1. Heusler Co<sub>2</sub>FeSi, neutral missing cobalt atom, 32-atom cell, chemical potentials of the pure elements: MACE-MPA-0 (machine-learned potential) formation energy 0.97 eV
2. monoclinic Bi<sub>2</sub>Sb<sub>2</sub>SeTe<sub>5</sub> (Cm), neutral missing bismuth atom (site 2 of 2), 30-atom cell, chemical potentials of the pure elements: PBE+D3(BJ) formation energy 2.28 eV